DFT results

| Formula | Symmetry | System | Method | Remark | Result |
|---|---|---|---|---|---|
| IrPt | Pm-3m | - | PBEsol+SOC | - | electronic DOS in a window of about ±0.2 eV centered on the Fermi energy 1.640 states/eV per atom |
| InNbCu4 | F-43m | - | r2SCAN-L | doubtful: a missing or small moment may come from starting with too little spin, or none | electronic DOS in a window of about ±0.2 eV centered on the Fermi energy 1.210 states/eV per atom; maximum site-projected spin moment 0.000 Bohr magnetons |
| Zr3BN | R32 | - | HSE06 | - | electronic DOS in a window of about ±0.2 eV centered on the Fermi energy 0.473 states/eV per atom |
| W2GaC | R3m | on the lattice of V2GaC | PBEsol | - | electronic DOS in a window of about ±0.2 eV centered on the Fermi energy 0.504 states/eV per atom; average electron speed at the Fermi level 4.504 10⁵ m/s |
| BaSrPdAg | Amm2 | -1% biaxial strain in the (001) plane | r2SCAN | - | electronic DOS in a window of about ±0.2 eV centered on the Fermi energy 0.482 states/eV per atom; average electron speed at the Fermi level 5.269 10⁵ m/s; energy difference ΔE with respect to the unstrained lattice 1.066 meV/atom; half-trace of the in-plane stress tensor (compression negative) -0.537 GPa |
| CsZn2 | Imma | - | LDA | - | electronic DOS in a window of about ±0.2 eV centered on the Fermi energy 0.581 states/eV per atom |
| Mn2P | I4/mcm | - | HSE06 | - | electronic DOS in a window of about ±0.2 eV centered on the Fermi energy 0.648 states/eV per atom |
| Al5Ge | Cmmm | - | r2SCAN | - | electronic DOS in a window of about ±0.2 eV centered on the Fermi energy 0.381 states/eV per atom |
| Pd2NiSi6 | P-3m1 | - | LDA | - | electronic DOS in a window of about ±0.2 eV centered on the Fermi energy 0.325 states/eV per atom |
| SrPd2SiAs | I4mm | - | HSE06 | - | electronic DOS in a window of about ±0.2 eV centered on the Fermi energy 0.344 states/eV per atom |
| Ba2MnO3 | Immm | - | r2SCAN | - | electronic DOS in a window of about ±0.2 eV centered on the Fermi energy 0.124 states/eV per atom; spin polarisation near the Fermi level 3.09 %; maximum site-projected spin moment 3.175 Bohr magnetons |
| WRhAl | P3112 | - | PBEsol | - | electronic DOS in a window of about ±0.2 eV centered on the Fermi energy 0.585 states/eV per atom; G_H 57.46 GPa; isotropic Young's modulus in the Voigt–Reuss–Hill (VRH) scheme 159.5 GPa; stiffness matrix element C11 323.9 GPa; stiffness matrix element C12 209.2 GPa; stiffness matrix element C13 158.4 GPa |